Computed values

When the (001) surface of rock-salt BaO (Fm-3m) (16.8 Å film) is calculated with DFT (PBEsol), the average nearest-neighbor distance ⟨dNN⟩ is 2.633 angstrom, the geometric slab thickness excluding atomic radii is 13.79 angstrom and the minimum distance between any two atoms is 2.581 angstrom. We ran DFT (PBEsol) on the α-Sc(0001) surface (film thickness 5.1 Å) and found that its average nearest-neighbor distance ⟨dNN⟩ is 3.008 angstrom, its geometric slab thickness excluding atomic radii is 2.339 angstrom and its minimum distance between any two atoms is 3.008 angstrom. We ran DFT (PBEsol) on the PdNiGe(001) surface (P4/nmm, #129) (film thickness 12.4 Å) and found that its average nearest-neighbor distance ⟨dNN⟩ is 2.415 angstrom, its geometric slab thickness excluding atomic radii is 10.28 angstrom and its minimum distance between any two atoms is 2.352 angstrom. When a sheet of HfTiSe4 (C2/m) (2 layers) is calculated with PBE+D3(BJ), the average nearest-neighbor distance ⟨dNN⟩ is 2.582 angstrom, the thickness between the outermost atoms is 9.233 angstrom and the avg. interlayer spacing is 6.022 angstrom. When the SrCaSbI(110) surface (P4/mmm, #123) (film thickness 16.5 Å) is calculated with DFT (PBEsol), the average nearest-neighbor distance ⟨dNN⟩ is 3.164 angstrom, the geometric slab thickness excluding atomic radii is 13.47 angstrom and the minimum distance between any two atoms is 3.163 angstrom. When the monoclinic LaTaO4(001) surface (film thickness 7.6 Å) is calculated with DFT-LDA, the average nearest-neighbor distance ⟨dNN⟩ is 1.968 angstrom, the geometric slab thickness excluding atomic radii is 6.864 angstrom and the minimum distance between any two atoms is 1.834 angstrom. When the KSnAs(10-10) surface (P63mc, #186) (film thickness 3.6 Å) is calculated with DFT (r2SCAN), the average nearest-neighbor distance ⟨dNN⟩ is 2.796 angstrom, the geometric slab thickness excluding atomic radii is 4.091 angstrom and the minimum distance between any two atoms is 2.605 angstrom. When the In2Te5(100) surface (I4/m, #87) (film thickness 4.0 Å) is calculated with DFT (PBEsol), the average nearest-neighbor distance ⟨dNN⟩ is 2.815 angstrom, the geometric slab thickness excluding atomic radii is 2.998 angstrom and the minimum distance between any two atoms is 2.776 angstrom.